Simulation summary

Formula; System; Functional; Remark; ¹⁷O quadrupolar coupling constant C_Q [MHz]
amorphous In-Zn oxide (In:Zn = 1:5); "O atom (bonded to 1 In and 2 Zn; 2.75 Å from the defect) at an O vacancy holding one H (charge +1; as H on metal; the missing O was bonded to 2 In and 2 Zn; nearest metals Zn at 2.0 Å, In at 2.2 Å, Zn at 2.3 Å, In at 2.4 Å and In at 2.8 Å)"; HSE06 on r2SCAN geometries; "such values missed their lab check; a learned potential made the glass"; 4.02
amorphous phase of In-Ga-Zn-O with 1:3:2 cation stoichiometry; O atom (bonded to 2 Ga and 2 Zn at 1.88 to 2.03 Å), defect-free quenched configuration #6; r2SCAN with semicore states; "such values missed their lab check; a learned potential made the glass; the sign means little, as η is near 1"; 1.90